DFT results

## the reaction NH3* → NH2* + H* on Ru(0001) precovered with 1.3 dmbd per nm², 1.59 nm² cell, dmbd: 2,3-dimethylbutadiene
harmonic transition-state theory on RPBE//rev-vdW-DF2 results
log10 of the forward rate constant in s⁻¹ (200 °C): 1.1
log10 of the forward rate constant in s⁻¹ (300 °C): 3.1
log10 of the forward rate constant in s⁻¹ (400 °C): 4.6
log10 of the backward rate constant in s⁻¹ (300 °C, per site at unit coverages): 2.4